InGaZnO4 in the R3m structure with 11.1% Sc occupancy of the In positions (dopant density 1.4×10²¹ cm⁻³), crystalline, Ga and Zn in distinct layers, ordered neutral dopants, lattice constants fixed at pristine r2SCAN values, SOC neglected by LAK on r2SCAN geometries (remark: not checked against measurements) -> valence-band shift ΔE_v relative to the undoped crystal, aligned at the host cores 0.001 eV, unfolded spectral weight of the valence band maximum 99 %, percentage contribution of scandium to the valence band maximum (VBM) 0.1 %, CBM shift upon doping, with host-core alignment 0.123 eV, unfolded spectral weight of the conduction band minimum 98 %, percentage contribution of scandium to the conduction band minimum (CBM) 0.9 %
rutile GeO2 (P42/mnm) with Hf on 6.25% of the Ge sites (2.2×10²¹ cm⁻³), periodic array of neutral dopants, at the undoped r2SCAN lattice, no spin-orbit coupling by LAK on r2SCAN geometries (remark: not checked against measurements) -> valence-band shift ΔE_v relative to the undoped crystal, aligned at the host cores -0.018 eV, unfolded spectral weight of the valence band maximum 99 %, percentage contribution of hafnium to the valence band maximum (VBM) 0.1 %, CBM shift upon doping, with host-core alignment 0.300 eV, unfolded spectral weight of the conduction band minimum 91 %, percentage contribution of hafnium to the conduction band minimum (CBM) 0.8 %
2H-WS2:V (P63/mmc, [V] = 5.7×10²⁰ cm⁻³, 3.12% of W sites), non-SOC calculation, bulk layered phase, ordered array of charge-neutral dopants, undoped lattice constants from r2SCAN+rVV10 by r2SCAN on r2SCAN+rVV10 geometries (remark: not checked against measurements) -> valence-band shift ΔE_v relative to the undoped crystal, aligned at the host cores 0.073 eV, unfolded spectral weight of the valence band maximum 97 %, percentage contribution of vanadium to the valence band maximum (VBM) 6.4 %, CBM shift upon doping, with host-core alignment 0.031 eV, unfolded spectral weight of the conduction band minimum 99 %, percentage contribution of vanadium to the conduction band minimum (CBM) 3.1 %
diamond (Fd-3m) with N on 3.12% of the C sites (5.5×10²¹ cm⁻³), periodic array of neutral dopants, at the undoped r2SCAN lattice, site symmetry 3m, no spin-orbit coupling by r2SCAN (remark: not checked against measurements) -> valence-band shift ΔE_v relative to the undoped crystal, aligned at the host cores -0.084 eV, unfolded spectral weight of the valence band maximum 93 %, percentage contribution of nitrogen to the valence band maximum (VBM) 6.5 %, VBM exchange splitting ΔE_ex (minority − majority) 0.068 eV, CBM shift upon doping, with host-core alignment -0.179 eV, unfolded spectral weight of the conduction band minimum 69 %
GaN:Sb (P63mc, [Sb] = 1.2×10²¹ cm⁻³, 2.78% of N sites), periodic charge-neutral doping, pristine r2SCAN lattice constants, SOC not included by LAK on r2SCAN geometries (remark: not checked against measurements) -> valence-band shift ΔE_v relative to the undoped crystal, aligned at the host cores -0.152 eV, unfolded spectral weight of the valence band maximum 77 %, percentage contribution of antimony to the valence band maximum (VBM) 1.6 %, CBM shift upon doping, with host-core alignment 0.037 eV, unfolded spectral weight of the conduction band minimum 92 %, percentage contribution of antimony to the conduction band minimum (CBM) 0.9 %
β-phase Ga2O3 (C2/m) doped on Ga sites to Tl/(Tl + Ga) = 1.67 at.% (6.3×10²⁰ Tl atoms/cm³), neutral dopant in a periodic supercell, site coordinated by 6 O, undoped r2SCAN lattice parameters, C_s site symmetry, without SOC by LAK on r2SCAN geometries (remark: not checked against measurements; another form is close in energy, and other methods may prefer it) -> valence-band shift ΔE_v relative to the undoped crystal, aligned at the host cores -0.006 eV, unfolded spectral weight of the valence band maximum 98 %, percentage contribution of thallium to the valence band maximum (VBM) 1.2 %, CBM shift upon doping, with host-core alignment -0.077 eV, unfolded spectral weight of the conduction band minimum 97 %, percentage contribution of thallium to the conduction band minimum (CBM) 5.7 %
substitutionally Cl-doped MgZnO2 (Pmc21, 6.25% of O sites, 2.6×10²¹ cm⁻³), ordered alloy, periodic array of neutral dopants, site beside 2 Mg and 2 Zn, at the undoped r2SCAN lattice, site symmetry m, no spin-orbit coupling by TASK on r2SCAN geometries (remark: not checked against measurements; another form is close in energy, and other methods may prefer it) -> valence-band shift ΔE_v relative to the undoped crystal, aligned at the host cores -0.119 eV, unfolded spectral weight of the valence band maximum 87 %, percentage contribution of chlorine to the valence band maximum (VBM) 0.8 %, CBM shift upon doping, with host-core alignment -0.087 eV, unfolded spectral weight of the conduction band minimum 96 %, percentage contribution of chlorine to the conduction band minimum (CBM) 3.0 %
heavily silicon-doped AlAs (F-43m, 1.4×10²¹ dopant atoms/cm³ on 6.25% of the aluminum sites), periodic charge-neutral doping, pristine r2SCAN lattice constants, SOC not included by r2SCAN (remark: not checked against measurements) -> valence-band shift ΔE_v relative to the undoped crystal, aligned at the host cores -0.058 eV, unfolded spectral weight of the valence band maximum 99 %, percentage contribution of silicon to the valence band maximum (VBM) 0.7 %, CBM shift upon doping, with host-core alignment -0.092 eV, unfolded spectral weight of the conduction band minimum 98 %, percentage contribution of silicon to the conduction band minimum (CBM) 7.3 %
W-substituted rutile GeO2 (P42/mnm) ([W] = 2.2×10²¹ cm⁻³, 6.25% of Ge sites), neutral dopants repeated periodically, r2SCAN lattice constants of the undoped host, site symmetry mmm (D_2h), SOC neglected by TASK on r2SCAN geometries (remark: not checked against measurements; another form is close in energy, and other methods may prefer it) -> valence-band shift ΔE_v relative to the undoped crystal, aligned at the host cores -0.041 eV, unfolded spectral weight of the valence band maximum 99 %, percentage contribution of tungsten to the valence band maximum (VBM) 0.1 %, VBM exchange splitting ΔE_ex (minority − majority) 0.006 eV, CBM shift upon doping, with host-core alignment 0.249 eV, unfolded spectral weight of the conduction band minimum 92 %
α-Ga2O3 (R-3c) with In on 1.56% of the Ga sites (6.5×10²⁰ cm⁻³), periodic array of neutral dopants, at the undoped r2SCAN lattice, no spin-orbit coupling by r2SCAN (remark: not checked against measurements) -> valence-band shift ΔE_v relative to the undoped crystal, aligned at the host cores -0.002 eV, unfolded spectral weight of the valence band maximum 99 %, percentage contribution of indium to the valence band maximum (VBM) 0.8 %, CBM shift upon doping, with host-core alignment 0.002 eV, unfolded spectral weight of the conduction band minimum 100 %, percentage contribution of indium to the conduction band minimum (CBM) 1.5 %
α-Ga2O3 (R-3c) containing 1.3×10²¹ cm⁻³ substitutional Cl on O sites (2.08% site fraction), periodic charge-neutral doping, pristine r2SCAN lattice constants, SOC not included by TASK on r2SCAN geometries (remark: not checked against measurements) -> valence-band shift ΔE_v relative to the undoped crystal, aligned at the host cores -0.019 eV, unfolded spectral weight of the valence band maximum 96 %, percentage contribution of chlorine to the valence band maximum (VBM) 1.7 %, CBM shift upon doping, with host-core alignment -0.016 eV, unfolded spectral weight of the conduction band minimum 98 %, percentage contribution of chlorine to the conduction band minimum (CBM) 0.9 %
AlN:O (P6₃mc) with [O] = 6.7×10²⁰ cm⁻³ (1.39% of N sites), periodic charge-neutral doping, pristine r2SCAN lattice constants, SOC not included by HSE06 on r2SCAN geometries (remark: not checked against measurements; its carriers are neither clearly free nor bound) -> valence-band shift ΔE_v relative to the undoped crystal, aligned at the host cores -0.029 eV, unfolded spectral weight of the valence band maximum 98 %, percentage contribution of oxygen to the valence band maximum (VBM) 0.2 %, CBM shift upon doping, with host-core alignment -0.244 eV, unfolded spectral weight of the conduction band minimum 87 %, percentage contribution of oxygen to the conduction band minimum (CBM) 4.2 %